First-principles data

Q: What does PBEsol+D3(BJ) give for tetragonal InAl₂BN₄ [P-42m, #111]?
A: The volume is 10.1 Å³ per atom.

Task: estimate the DFT (PBEsol) result for rhombohedral HgGa₂Se₂ [R-3m, #166].
Answer: lowest optical phonon frequency at Γ (imaginary shown as negative) 13.72 cm⁻¹

Q: What does hybrid DFT (HSE06) give for tetragonal HfV₅W₂ [I4/mmm, #139]?
A: The D(E) averaged from about 0.2 eV below to about 0.2 eV above EF is 1.141 states/eV per atom.

Task: estimate the DFT (PBEsol) result for orthorhombic Cu₂SiS₃ [Imm2, #44].
Answer: polycrystalline shear modulus in the Voigt-Reuss-Hill approximation 37.28 GPa, E_VRH 98.78 GPa, ν_VRH 0.325, polycrystalline longitudinal sound velocity 5.939 km/s and speed of sound (shear waves, polycrystal) 3.025 km/s

Q: What does DFT (PBEsol) give for tetragonal Fr₂SnCl₄ [I4/mmm, #139]?
A: The volume is 37.8 Å³ per atom.

Task: estimate the DFT (r2SCAN) result for monoclinic SnGe₃C₂ [Cm, #8] (4 GPa).
Answer: volume 15.9 Å³ per atom

Q: What does r2SCAN+rVV10 give for NaAg3ZrSe4 [P-43m]?
A: The calculated lowest direct band-gap energy E_dir is 1.942 eV.

Task: estimate the SG4 result for rhombohedral TaMoSi₃C₅ [R3m, #160].
Answer: volume 11.5 Å³ per atom

Task: estimate the DFT (LDA) result for BaZn2SiSn [I4mm] (on the lattice of BaZn2AlSn).
Answer: D(E) averaged from about 0.2 eV below to about 0.2 eV above EF 0.266 states/eV per atom

Task: estimate the TPSS result for monoclinic WNb [P2₁/m, #11].
Answer: calculated energy gap 0.00 eV

Q: What does hybrid DFT (HSE06) give for tetragonal BaMg₂Cu₂ [I4/mmm, #139] (remark: without LO-TO splitting)?
A: The highest phonon wavenumber at q = 0 (without LO–TO splitting) is 222 cm⁻¹.

Task: estimate the DFT (r2SCAN) result for HfNb2C [Cmmm].
Answer: ΔEf -0.48 eV per atom

Q: What does SOGGA give for tetragonal TaVCu₆Zn₄ [I4/mmm, #139] (5 GPa)?
A: The calculated energy gap is 0.00 eV.

Q: What does DFT (PBEsol) give for monoclinic Mg₂AsP₃ [C2, #5]?
A: The conduction-band effective mass is 0.17 m_e.

Q: What does DFT (LDA) give for cubic Be₄Se₃O [P-43m, #215] (+2% [110] uniaxial strain)?
A: The lowest optical phonon frequency at Γ (imaginary shown as negative) is 145.1 cm⁻¹, the ⟨ε∞⟩ is 6.151 and the long-wavelength index of refraction (isotropic average) is 2.480.

Q: What does DFT (LDA) give for triclinic Mg₃Hf₂Zr₄In₃ [P-1, #2]?
A: The D(E) averaged from about 0.4 eV below to about 0.4 eV above EF is 0.841 states/eV per atom.